Simulation summary

At the r²SCAN level, Pr2Ir3Al9 (Cmcm) shows a volume of 17 Å^3/atom.
According to r2SCAN+D4, Y3C (R-3m) has a volume of 26 Å^3/atom.
At the r2SCANh level, Ti6Nb17MoO36 (P1) shows a volume of 13 Å^3/atom.
According to r2SCAN+rVV10, Pb4CrSn11Te16 (I4/mmm) has a volume of 32 Å^3/atom.